crystal & system & functional & remark & result \\
\hline
Σ43 (556)[1-10] symmetric tilt grain boundary in bcc Mo & - & r2SCAN & this method missed its lab check & grain boundary energy 2.078 J/m²; excess volume per area 0.25 Å \\
gaseous Se2 & name: diselenium & B2GP-PLYP-D3(BJ)//ωB97X-D3(BJ) & - & adiabatic electron affinity 1.85 eV \\
unimolecular decomposition of GeClBr(g) to GeCl(g) and Br(g) & - & CCSD(T)//ωB97X-D3(BJ) & not checked against measurements & bond dissociation energy at 0 K 3.41 eV \\
monoclinic (P21/c) ZrO2 with Sc on 3.12% of the cation sites and Cl on 1.56% of the anion sites & stress-free, one quasi-random Zr31ScO63Cl cell & r2SCAN+rVV10 & - & mean Bader charge of Sc 2.08 e; mean Bader charge of Zr 2.68 e; mean Bader charge of O -1.34 e; mean Bader charge of Cl -0.70 e \\